DFT results

HSE03 run on CsTaO3 (Cmmm) finished: calculated smallest direct gap = 3.446 eV
GGA-PBEsol run on InCaO2I (C2/m) finished: transverse speed of sound in a polycrystal = 2.014 km/s, elastic Debye temperature = 247.0 K